Simulation summary

AcSF in P4/nmm, self-trapped hole by DFT (r2SCAN) → trapping energy 0.34 eV, level position above the VBM 1.22 eV, distortion energy E_dist 0.88 eV, activation energy for hopping 0.10 eV
HfS3 in P21/m, self-trapped electron by r²SCAN+rVV10 → trapping energy 0.04 eV, trap level below the conduction band edge 0.95 eV, distortion energy E_dist 0.91 eV
ScIn(BO3)2 in R-3, self-trapped hole by DFT (r2SCAN) → trapping energy 0.54 eV, level position above the VBM 1.71 eV, distortion energy E_dist 1.17 eV
CaGeO3 in I41/a, self-trapped electron by DFT (r2SCAN) → trapping energy 0.09 eV, trap level below the conduction band edge 1.53 eV, distortion energy E_dist 1.44 eV
Mg2Zn3SeS4 in I-4m2, self-trapped electron by DFT (r2SCAN) (remark: no self-trapped carrier was found) → trapping energy 0.00 eV
ZnMoTeO6 in P2_12_12, hole trapped by its own lattice distortion by r²SCAN+rVV10 → trapping energy 0.52 eV, level position above the VBM 1.37 eV, distortion energy E_dist 0.85 eV, activation energy for hopping 0.15 eV
Mg2CdSe3 in Cc, self-trapped electron by r²SCAN+rVV10 (remark: no self-trapped carrier was found) → trapping energy 0.00 eV
KBaYSi2O7 in P2_1/c, hole trapped by its own lattice distortion by DFT (r2SCAN) → trapping energy 0.70 eV, level position above the VBM 2.10 eV, distortion energy E_dist 1.40 eV, activation energy for hopping 0.33 eV
Sr3Mg2Cu2As4 in P-3m1, hole trapped by its own lattice distortion by DFT (r2SCAN) (remark: no self-trapped carrier was found) → trapping energy 0.00 eV
Y3Au3Bi4 in I-43d, electron self-trapping by r²SCAN+rVV10 (remark: no self-trapped carrier was found) → trapping energy 0.00 eV
BaDy2PdO5 in P4/mbm, electron self-trapping by DFT (r2SCAN) → trapping energy 0.88 eV, trap level below the conduction band edge 1.86 eV, distortion energy E_dist 0.98 eV, activation energy for hopping 0.40 eV
ordered Ge0.5Si0.5S2 in I-4, electron self-trapping by DFT (r2SCAN) → trapping energy 0.25 eV, trap level below the conduction band edge 1.01 eV, distortion energy E_dist 0.76 eV, activation energy for hopping 0.25 eV